Computed values

Task: estimate the PBE0 result for NaCrP2S7 [C2] (biaxial ε_∥ = -1.2%, (001) plane).
Answer: net spin moment 0.27 μ_B/atom